Computed values

Formula; Space group; Case; Functional; Remark; Surface formation energy [J m-2]
IrPt6Ge; Fm-3m; (110) surface; r2SCAN; -; 1.7
rhombohedral Ti3Nb2Ru2; R-3m, #166; (0001)-oriented surface; r2SCAN; -; 2.6
Cs2AgVS4; Fddd; (001) surface; r²SCAN+rVV10; -; 0.2
hexagonal Ba2SrAgAsTe2; P63/mmc, #194; (21-30)-oriented surface; r²SCAN+rVV10; perhaps lowered by a distortion; 0.7
CuHgSeBr; Pmma; (012) surface; r²SCAN+rVV10; -; 0.3
monoclinic GaAlSe3; Cc, #9; (101)-oriented surface; r²SCAN+rVV10; -; 0.6
monoclinic HfW7; C2/m, #12; (021)-oriented surface; r2SCAN; -; 3.5
monoclinic BiHgO2Cl; P21/m, #11; (100)-oriented surface; r²SCAN+rVV10; -; 0.4
tetragonal AlRuO4; I41md, #109; (100)-oriented surface; r2SCAN; -; 1.1
Hf2W3Al; R-3m; (11-26) surface; r2SCAN; -; 2.7
orthorhombic Gd3AlS6; Cmc21, #36; (110)-oriented surface; r2SCAN; -; 0.6
cubic Pd2TaGa; Fm-3m, #225; (110)-oriented surface; r2SCAN; -; 1.7
rhombohedral MgTi6Ru7; R-3, #148; (3-1-21)-oriented surface; r2SCAN; -; 2.9
orthorhombic Ba3AgCdS3F3; Pmmn, #59; (106)-oriented surface; r2SCAN; -; 0.5
trigonal CuSbTe; P-3m1, #164; (11-23)-oriented surface; r2SCAN; -; 0.3
Ge7Si9; P1; (11-3) surface; r2SCAN; may be polar; 1.5